[LDA] CrMn3V2 in R-3m, No. 166, at the lattice parameters of Mo2CrMn3: computed bandgap energy = 0.00 eV
[PBEsol] AlBa3SiSn2 in Imm2, No. 44, at the lattice parameters of Ba3GaAlSn2: density of electronic states g(E) within roughly 0.2 eV on either side of the Fermi level = 0.529 states/eV per atom, Voigt–Reuss–Hill shear modulus = 20.46 GPa, polycrystalline Young's modulus (Hill) = 50.26 GPa, ν_VRH = 0.228, vL (polycrystal) = 3.439 km s⁻¹, S-wave velocity of the polycrystalline material = 2.041 km s⁻¹